Computed values

In-Ga-Zn oxide (amorphous, 5:1:6 metal atomic ratio), O atom (bonded to 2 In, 1 Ga and 1 Zn; 2.50 Å from the defect) at an O vacancy (charge +2; the missing O was bonded to 3 In and 1 Ga; nearest metals In at 2.4 Å, In at 2.5 Å, Ga at 2.6 Å, In at 2.8 Å and Zn at 3.4 Å) by r2SCAN (remark: not checked against measurements; a learned potential made the glass; without the cell's charged background, about 0.2 eV higher per unit of positive charge; with the core hole its sign may differ) → initial-state O 1s binding energy relative to the average for oxygen in the defect-free film 0.41 eV, ΔEB(O 1s, initial state) with respect to the same site in the defect-free cell 0.45 eV
In-Ga-Zn oxide (amorphous, 2:3:1 metal atomic ratio), O atom (bonded to 1 Ga and 2 Zn; 2.69 Å from the defect) at interstitial H (charge +1; as a hydroxyl; nearest metals Ga at 2.3 Å, Zn at 2.5 Å, In at 2.6 Å, Ga at 3.0 Å and In at 3.2 Å) by r2SCAN (remark: not checked against measurements; a learned potential made the glass; without the cell's charged background, about 0.2 eV higher per unit of positive charge; with the core hole its sign may differ) → initial-state O 1s binding energy relative to the average for oxygen in the defect-free film -0.72 eV, ΔEB(O 1s, initial state) with respect to the same site in the defect-free cell 0.10 eV
indium gallium oxide (amorphous, 1 In per 1 Ga), O atom (bonded to 2 In and 1 Ga; 2.83 Å from the defect) at an O vacancy holding one H (charge -1; as H on metal; the missing O was bonded to 1 In and 2 Ga; nearest metals Ga at 1.7 Å, In at 2.0 Å, Ga at 3.0 Å, Ga at 3.5 Å and Ga at 3.5 Å) by r2SCAN (remark: not checked against measurements; a learned potential made the glass; it may ionize in a larger cell; metals trap two of the electrons, and in HSE06 such forms are almost never as stable as charge +1; includes a lasting rearrangement of the glass; without the cell's charged background, about 0.2 eV higher per unit of positive charge; with the core hole its sign may differ) → initial-state O 1s binding energy relative to the average for oxygen in the defect-free film 0.21 eV, ΔEB(O 1s, initial state) with respect to the same site in the defect-free cell -0.03 eV
In-Ga-Zn oxide (amorphous, 3:2:1 metal atomic ratio), O atom (bonded to 2 In and 2 Zn; 3.80 Å from the defect) at an O vacancy (charge 0; the missing O was bonded to 2 In, 1 Ga and 1 Zn; nearest metals In at 1.7 Å, Ga at 1.8 Å, Zn at 2.2 Å, In at 2.4 Å and In at 3.4 Å) by r2SCAN (remark: not checked against measurements; a learned potential made the glass; with the core hole its sign may differ) → initial-state O 1s binding energy relative to the average for oxygen in the defect-free film 0.07 eV, ΔEB(O 1s, initial state) with respect to the same site in the defect-free cell 0.02 eV